Computed values

compound & space group & theory & upper limit of the Fermi level under n-type doping, measured down from the CBM [eV] \\
\hline
ZnGeI2Br4 & C2/c & the study of doping limits (r2SCAN+rVV10, against HSE06's band edges) & 0.79 \\